{"formula": "ZrMo2SiC4", "sg": "P3m1", "case": "+1% biaxial strain in the (11-20) plane, other dimensions held", "xc": "PET-OMAD-S (machine-learned potential)", "ΔE vs. the undeformed cell [meV atom⁻¹]": 3.174, "average in-plane stress (tensile positive) [GPa]": 3.952}
{"formula": "chalcopyrite AgAlSe2", "sg": "I-42d", "case": "+1.6% uniaxial strain along [110]", "xc": "WC", "ΔE vs. the undeformed cell [meV atom⁻¹]": 1.023, "σ (uniaxial, tension positive) [GPa]": 0.872}
{"formula": "antipolar orthorhombic ZrO2", "case": "+4.5% shear strain between [010] and [001]", "xc": "DFT (r2SCAN)", "ΔE vs. the undeformed cell [meV atom⁻¹]": 9.104, "shear stress τ [GPa]": 5.676}
{"formula": "CSi5", "sg": "R32", "case": "+0.5% biaxial strain in the (0001) plane", "xc": "Tersoff (force field)", "ΔE vs. the undeformed cell [meV atom⁻¹]": 0.728, "average in-plane stress (tensile positive) [GPa]": 1.464}
{"formula": "zinc-blende ZnSe", "sg": "F-43m", "case": "+3.6% shear strain between [110] and [001]", "xc": "WC", "ΔE vs. the undeformed cell [meV atom⁻¹]": 2.967, "shear stress τ [GPa]": 1.182}
{"formula": "moganite (SiO2)", "case": "+1.5% uniaxial strain along [100]", "xc": "non-SCC DFTB (tight binding)", "ΔE vs. the undeformed cell [meV atom⁻¹]": 0.546, "σ (uniaxial, tension positive) [GPa]": 0.921}
{"formula": "L12 SnPd3", "case": "-3% biaxial strain in the (001) plane", "xc": "DFT-PBEsol", "ΔE vs. the undeformed cell [meV atom⁻¹]": 22.29, "average in-plane stress (tensile positive) [GPa]": -8.323}
{"formula": "monoclinic AuCuBa2As2", "sg": "C2/m, No. 12", "case": "+2.25% shear strain between [010] and [100]", "xc": "MACE-MPA-0 (machine-learned potential)", "ΔE vs. the undeformed cell [meV atom⁻¹]": 1.299, "shear stress τ [GPa]": 0.685}
{"formula": "cubic AlCoMnTa", "sg": "F-43m, No. 216", "case": "+1.6% biaxial strain in the (110) plane", "xc": "DFT-PBEsol", "ΔE vs. the undeformed cell [meV atom⁻¹]": 8.461, "average in-plane stress (tensile positive) [GPa]": 6.531}
{"formula": "trigonal ordered Ga0.75Al0.25N", "sg": "P3m1, No. 156", "case": "-0.8% uniaxial strain along [0001]", "xc": "PET-MAD-S 1.6 (machine-learned potential)", "ΔE vs. the undeformed cell [meV atom⁻¹]": 0.715, "σ (uniaxial, tension positive) [GPa]": -2.655}
{"formula": "trigonal Al5GaAs4Sb2", "sg": "P3m1, No. 156", "case": "+1.8% shear strain between [0001] and [1-100]", "xc": "DFT-PBEsol", "ΔE vs. the undeformed cell [meV atom⁻¹]": 0.678, "shear stress τ [GPa]": 0.487}
{"formula": "CsVN2", "sg": "Fd-3m", "case": "-1% uniaxial strain along [110]", "xc": "DFT (r2SCAN)", "ΔE vs. the undeformed cell [meV atom⁻¹]": 0.830, "σ (uniaxial, tension positive) [GPa]": -1.377}
{"formula": "rhombohedral Al9PdAg5", "sg": "R3, No. 146", "case": "+3.6% biaxial strain in the (10-10) plane, other dimensions held", "xc": "PET-OMat-S (machine-learned potential)", "ΔE vs. the undeformed cell [meV atom⁻¹]": 24.69, "average in-plane stress (tensile positive) [GPa]": 5.582}
{"formula": "monoclinic ordered WSe0.25Te1.75", "sg": "Pm, No. 6", "case": "+0.8% uniaxial strain along [100]", "xc": "r²SCAN+rVV10", "ΔE vs. the undeformed cell [meV atom⁻¹]": 0.660, "σ (uniaxial, tension positive) [GPa]": 1.058}
{"formula": "tetragonal Au5Ta", "sg": "P4/mmm, No. 123", "case": "+1.5% uniaxial strain along [100], other dimensions held", "xc": "EAM (force field)", "ΔE vs. the undeformed cell [meV atom⁻¹]": 2.641, "σ (uniaxial, tension positive) [GPa]": 3.144}
{"formula": "zinc-blende AlAs", "sg": "F-43m", "case": "-1% biaxial strain in the (001) plane", "xc": "PET-OMat-S (machine-learned potential)", "ΔE vs. the undeformed cell [meV atom⁻¹]": 1.665, "average in-plane stress (tensile positive) [GPa]": -1.122}